1. Sc6Si2C(111) surface (space group Fm-3m), 15.0 Å slab: GGA-PBEsol calculated energy gap 0.00 eV